DFT results

Compound, Functional, Remark, Result
"a-In–Hf–Zn–Ga–O (23.6 at.% In, 7.2 at.% Hf, 7.2 at.% Zn, 2 at.% Ga and 60 at.% O)", r²SCAN+rVV10, a learned potential made the glass, dens. 7.298 g cm⁻³; E 124 GPa; mean cation coordination number 5.58; mean nearest-neighbour bond distance 2.123 Å; per-atom formation energy -2.18 eV atom⁻¹
a-InGeTeSe (atomic ratio In:Ge:Te:Se = 20:17:6:57), r²SCAN+rVV10, a learned potential made the glass, dens. 5.083 g cm⁻³; E 28.2 GPa; CN_avg 3.20; mean nearest-neighbour bond distance 2.592 Å; per-atom formation energy -0.361 eV atom⁻¹
"a-Zn–In–Sn–O (23.8 at.% Zn, 17.2 at.% In, 3.1 at.% Sn and 55.8 at.% O)", r²SCAN+rVV10, a learned potential made the glass, dens. 6.236 g cm⁻³; E 100 GPa; mean cation coordination number 4.81; mean nearest-neighbour bond distance 2.068 Å; per-atom formation energy -1.65 eV atom⁻¹
amorphous La30Si15Te55 oxide, r²SCAN+rVV10, a learned potential made the glass, dens. 5.324 g cm⁻³; E 51.3 GPa; mean cation coordination number 4.97; mean nearest-neighbour bond distance 2.174 Å; per-atom formation energy -2.17 eV atom⁻¹
amorphous Hf53W28Ge12Ti7 oxide, r²SCAN+rVV10, a learned potential made the glass, dens. 6.939 g cm⁻³; E 81.6 GPa; mean cation coordination number 5.66; mean nearest-neighbour bond distance 1.996 Å; per-atom formation energy -2.94 eV atom⁻¹
"a-Al–Si–P–O (25.3 at.% Al, 10.1 at.% Si, 1.9 at.% P and 62.8 at.% O)", r²SCAN+rVV10, a learned potential made the glass, dens. 2.775 g cm⁻³; E 105 GPa; mean cation coordination number 4.28; mean nearest-neighbour bond distance 1.743 Å; per-atom formation energy -3.07 eV atom⁻¹
"a-Nb–Ba–O (19.5 at.% Nb, 15.9 at.% Ba and 64.6 at.% O)", r²SCAN+rVV10, a learned potential made the glass, dens. 5.050 g cm⁻³; E 51.5 GPa; mean cation coordination number 6.55; mean nearest-neighbour bond distance 2.416 Å; per-atom formation energy -3.12 eV atom⁻¹
"a-Hf–Y–O–N (19 at.% Hf, 19 at.% Y, 52.7 at.% O and 9.3 at.% N)", r²SCAN+rVV10, a learned potential made the glass, dens. 7.343 g cm⁻³; E 134 GPa; mean cation coordination number 6.03; mean nearest-neighbour bond distance 2.200 Å; per-atom formation energy -3.46 eV atom⁻¹
a-GeTeSe (atomic ratio Ge:Te:Se = 5:50:45), r²SCAN+rVV10, a learned potential made the glass, dens. 5.105 g cm⁻³; E 16.4 GPa; CN_avg 2.22; per-atom formation energy 0.0596 eV atom⁻¹
a-AsTeSe (atomic ratio As:Te:Se = 19:52.6:28.4), a learned potential, -, dens. 5.142 g cm⁻³; total atom concentration 29.83 atoms/nm³; ⟨CN⟩ 2.323
"a-Hf–Ti–La–O (18.3 at.% Hf, 11.9 at.% Ti, 3.7 at.% La and 66 at.% O)", r²SCAN+rVV10, a learned potential made the glass, dens. 7.163 g cm⁻³; E 122 GPa; mean cation coordination number 6.25; mean nearest-neighbour bond distance 2.112 Å; per-atom formation energy -3.60 eV atom⁻¹
"a-Si–Ca–O (24.2 at.% Si, 13.6 at.% Ca and 62.1 at.% O)", r²SCAN+rVV10, a learned potential made the glass, dens. 2.640 g cm⁻³; E 65.2 GPa; mean cation coordination number 4.77; mean nearest-neighbour bond distance 1.985 Å; per-atom formation energy -3.13 eV atom⁻¹
"a-Hf–Sr–O (20 at.% Hf, 20 at.% Sr and 60 at.% O)", r²SCAN+rVV10, a learned potential made the glass, dens. 6.766 g cm⁻³; E 85.2 GPa; mean cation coordination number 6.13; mean nearest-neighbour bond distance 2.333 Å; per-atom formation energy -3.51 eV atom⁻¹
"a-B–Al–O–N (23.6 at.% B, 18.6 at.% Al, 46.8 at.% O and 11 at.% N)", r²SCAN+rVV10, a learned potential made the glass, dens. 2.551 g cm⁻³; E 114 GPa; mean cation coordination number 3.68; mean nearest-neighbour bond distance 1.631 Å; per-atom formation energy -2.45 eV atom⁻¹
amorphous Co75Hf14B11, DFT (r2SCAN), a learned potential made the glass, dens. 10.07 g cm⁻³; CN_avg 12.2; mean nearest-neighbour bond distance 2.537 Å; per-atom formation energy -0.0498 eV atom⁻¹
a-GeTe (atomic ratio Ge:Te = 49:51), r²SCAN+rVV10, a learned potential made the glass, dens. 5.556 g cm⁻³; E 31.5 GPa; CN_avg 3.00; per-atom formation energy 0.0627 eV atom⁻¹
"a-Hf–Zr–Al–O (12.9 at.% Hf, 12.6 at.% Zr, 9.4 at.% Al and 65.1 at.% O)", r²SCAN+rVV10, a learned potential made the glass, dens. 6.493 g cm⁻³; E 141 GPa; mean cation coordination number 5.85; mean nearest-neighbour bond distance 2.045 Å; per-atom formation energy -3.57 eV atom⁻¹
"a-Si–Ba–O–N (25.2 at.% Si, 16.1 at.% Ba, 43.5 at.% O and 15.3 at.% N)", r²SCAN+rVV10, a learned potential made the glass, dens. 4.060 g cm⁻³; E 65.4 GPa; mean cation coordination number 5.42; mean nearest-neighbour bond distance 2.315 Å; per-atom formation energy -2.64 eV atom⁻¹
"a-Si–B–O–N (37.2 at.% Si, 2 at.% B, 28 at.% O and 32.9 at.% N)", r²SCAN+rVV10, a learned potential made the glass, dens. 2.791 g cm⁻³; E 175 GPa; mean cation coordination number 3.96; mean nearest-neighbour bond distance 1.687 Å; per-atom formation energy -1.82 eV atom⁻¹
"a-Sn–In–W–O (16.4 at.% Sn, 15.3 at.% In, 3.1 at.% W and 65.2 at.% O)", r²SCAN+rVV10, a learned potential made the glass, dens. 6.734 g cm⁻³; E 109 GPa; mean cation coordination number 5.68; mean nearest-neighbour bond distance 2.088 Å; per-atom formation energy -1.82 eV atom⁻¹
a-As₂Se₃, r²SCAN+rVV10, a learned potential made the glass, dens. 4.395 g cm⁻³; E 15.1 GPa; CN_avg 2.40; mean nearest-neighbour bond distance 2.427 Å; per-atom formation energy -0.0329 eV atom⁻¹
"a-Si–P–Al–O (25.6 at.% Si, 5.2 at.% P, 2 at.% Al and 67.2 at.% O)", r²SCAN+rVV10, a learned potential made the glass, dens. 2.230 g cm⁻³; E 65.6 GPa; mean cation coordination number 4.04; mean nearest-neighbour bond distance 1.619 Å; per-atom formation energy -2.86 eV atom⁻¹
"a-Bi–Pb–O (28 at.% Bi, 15.1 at.% Pb and 57 at.% O)", r²SCAN+rVV10, a learned potential made the glass, dens. 8.269 g cm⁻³; E 31.7 GPa; mean cation coordination number 4.44; mean nearest-neighbour bond distance 2.275 Å; per-atom formation energy -1.23 eV atom⁻¹
"a-Ta–Si–O (16.5 at.% Ta, 14.1 at.% Si and 69.4 at.% O)", r²SCAN+rVV10, a learned potential made the glass, dens. 5.144 g cm⁻³; E 75.1 GPa; mean cation coordination number 4.79; mean nearest-neighbour bond distance 1.817 Å; per-atom formation energy -2.99 eV atom⁻¹